First-principles data

a-GaZnO (Ga:Zn = 1:1), Zn atom (neighbours O at 1.80, 1.88 and 1.98 Å; nearest metal Zn at 2.71 Å; 2.51 Å from the defect) at an O vacancy (charge +2; the missing O was bonded to 2 Ga and 2 Zn; nearest metals Ga at 1.8 Å, Ga at 2.4 Å, Zn at 2.5 Å, Zn at 2.8 Å and Zn at 2.8 Å) / r²SCAN (remark: such values missed their lab check; a learned potential made the glass; includes a lasting rearrangement of the glass) / C_Q (e²qQ/h) of ⁶⁷Zn: 55.6 MHz / quadrupolar asymmetry parameter ηQ: 0.48
amorphous InGaZnO4 (cooled at 3 K/ps), Zn atom (bonded to 4 O; 3.36 Å from the defect) at an O vacancy holding two H (charge +2; as one H on metal and a hydroxyl; the missing O was bonded to 2 In and 1 Zn; nearest metals In at 2.1 Å, Zn at 2.1 Å, In at 2.2 Å, Ga at 2.9 Å and Zn at 3.4 Å) / HSE06 on r2SCAN geometries (remark: such values missed their lab check; a learned potential made the glass) / C_Q (e²qQ/h) of ⁶⁷Zn: -28.6 MHz
amorphous In-Zn oxide (In:Zn = 1:5), Zn atom (bonded to 4 O; 2.41 Å from the defect) at an O vacancy holding two H (charge +2; as one H on metal and a hydroxyl; the missing O was bonded to 3 In; nearest metals In at 2.1 Å, In at 2.2 Å, In at 2.9 Å, Zn at 3.5 Å and In at 3.6 Å) / r²SCAN (remark: such values missed their lab check; a learned potential made the glass) / C_Q (e²qQ/h) of ⁶⁷Zn: -16.1 MHz / quadrupolar asymmetry parameter ηQ: 0.78
amorphous In-Zn oxide (In:Zn = 1:3), Zn atom (bonded to 4 O; 3.86 Å from the defect) at an O vacancy holding two H (charge +2; as one H on metal and a hydroxyl; the missing O was bonded to 1 In and 3 Zn; nearest metals Zn at 2.0 Å, Zn at 2.3 Å, Zn at 2.4 Å, In at 2.4 Å and Zn at 3.2 Å) / HSE06 on r2SCAN geometries (remark: such values missed their lab check; a learned potential made the glass) / C_Q (e²qQ/h) of ⁶⁷Zn: -15.1 MHz